First-principles data

We ran r²SCAN on Mg2CoZnCu2 in C2/m, No. 12 and found that its theoretical bandgap is 0.0 eV.
We ran M11 on ordered Sn0.125Si0.875 in I-42m, No. 121 and found that its theoretical bandgap is 4.9 eV.
When Ga3AlP4 in R3m is calculated with LDA, the theoretical bandgap is 1.5 eV.
We ran r2SCAN+D3(BJ) on KAlTe2 in I4/mcm and found that its theoretical bandgap is 2.1 eV.
We ran HSE on La4CuAu2Ge in Pmm2 and found that its theoretical bandgap is 0.0 eV.
We ran r²SCAN on Lu2S2Te in P-3m1 and found that its theoretical bandgap is 1.8 eV.
We ran GW (G₀W₀@r2SCAN) on β-Ge3N4 (-3% biaxial (10-10) strain at constant perpendicular cell length) and found that its theoretical bandgap is 4.7 eV.
When HgPb3Se3Te in R3m, No. 160 (under an applied pressure of 2 GPa) is calculated with HSE, the theoretical bandgap is 0.7 eV.